Calculations on a full inhibitor layer of methoxytrimethylsilane (bound by SiMe3(OMe) + H* → SiC3H9* + CH4O) on amorphous HfO2 with 6.7 OH per nm² (1.19 nm² cell, 2.5 molecules per nm²) with r²SCAN+rVV10 (remark: this method missed its lab check on layers' densities and losses; one patch of a glass that a learned potential made) yield a layer-averaged reaction energy per molecule of -0.36 eV and a reaction energy for returning the most weakly bound molecule to the layer of -0.21 eV.
Calculations on a full inhibitor layer of p-toluidine (bound by toluidine + OH* → C7H8N* + H2O) on a-SiO$_{2}$ (4.1 OH/nm²) (lateral cell area 1.45 nm², 3.4 molecules per square nanometre) with rev-vdW-DF2//r²SCAN+rVV10 (remark: r2SCAN+rVV10 missed its lab check on layers' densities and losses; one patch of a glass that a learned potential made; the full layer is unfavourable at 200 °C and 100 Pa; the slab has a lower form; this layer may not form) yield a layer-averaged reaction energy per molecule of 0.12 eV and a reaction energy for returning the most weakly bound molecule to the layer of 0.04 eV.